DFT results

* hydroxylated alpha-phase Al2O3 (0001) with 15.3 × 10¹⁴ bridging OH groups per cm², V atom (in Cl2OV; bonded to O and 2 Cl, and to 3 O of the surface) of the adsorbed product of the step O-H* + VOCl3 → O-VOCl2* + HCl, at a coverage of 0.73/nm²: HSE06 ΔSCF on r2SCAN+rVV10 geometries (remark: not checked against measurements; the product may have lower forms; less sure, as electrons probably drifted into a level that the hole pulls down; less sure for a transition metal in a compound) V 2p3/2 core-level shift relative to V bonded to O and 3 Cl in gas-phase VOCl3 -3.11 eV